Computed values

Rh2 cluster on H-terminated Si(111) (one H per top Si atom) (lowest form found, including any reaction with the surface) was studied in DFT (PBEsol) (remark: the same calculation in r2SCAN+rVV10 missed its lab check; it reacts with the surface, and a lower structure may well be missing), where its energy gain per atom on clustering of isolated adatoms (positive if clustering is favorable) equals 0.04 eV, its formation energy per atom relative to the bulk metal equals 0.88 eV and its energy released per atom on forming the adsorbed cluster from free gas-phase atoms (positive if exothermic) equals 5.80 eV.
Within HSE06+D3(BJ)//r2SCAN+rVV10, a 6-atom Co cluster on monolayer WSe2 (lowest form found, unreacted with the surface) (remark: the same calculation in r2SCAN+rVV10 missed its lab check; rests on an intact structure that is metastable against reacting with the surface; the program warned about an electronic state) is found to have an energy gain per atom on clustering of isolated adatoms (positive if clustering is favorable) of 1.16 eV, an energy released per atom on forming the adsorbed cluster from free gas-phase atoms (positive if exothermic) of 2.03 eV and an energy to split into supported clusters of 4 and 2 atoms of 2.50 eV.